As₂Se₃ (C2/m, no. 12), Ti interstitial defect; HSE06 hybrid DFT (remark: this charge state isn't settled); nearest-neighbour Ti–Se distance, charge state -2 2.33 Å